PET-OMat-S (machine-learned potential) predicts that MgCdHg2Se4 (space group P3m1) (P3m1 order with 40% unlike pairs) has an energy relative to the P3m1 ordering with 20% unlike pairs of 3.112 meV/atom.